hexagonal Ti₃CrMo₂N₆ (P-6, hexagonal), ε_biax = -1.5% in the (0001) plane; SevenNet-0 (machine-learned potential); E_strain 5.090 meV per atom; mean in-plane normal stress in the tension-positive convention -5.093 GPa